{"formula": "(0001) surface of β-Si3N4 with NH2 and NH coverages of 6.0 and 6.0 nm⁻²", "case": "B atom (in BCl2H5HfN3; bonded to 2 N and 2 Cl) of the adsorbed product of the step Hf-N-H* + BCl3 → Hf-N-BCl2* + HCl (earlier: HfCl4 binds at N-H and loses Cl as HCl, then NH3 replaces the grafted group's Cl with NH2, releasing HCl (three times)), coverage 0.67 per nm²", "xc": "r2SCAN ΔSCF on r2SCAN+rVV10 geometries", "remark": "its lab check passed, but had no case like this; the product may have lower forms", "B 1s core ionization energy (relative to the vacuum level of the surface with no adsorbate, calibrated using one experimental peak) [eV]": 194.93}
{"formula": "α-cristobalite SiO2(101) with 4.9 single silanols per nm²", "case": "B atom (in B2H5; bonded to 3 H and B, and to O of the surface) of the adsorbed product of the step O-H* + B2H6 → O-B2H5* + H2, coverage 0.61 per nm²", "xc": "HSE06 ΔSCF on r2SCAN+rVV10 geometries", "remark": "its lab check passed, but had no case like this; the product may have lower forms", "B 1s core ionization energy (relative to the vacuum level of the surface with no adsorbate, calibrated using one experimental peak) [eV]": 197.55}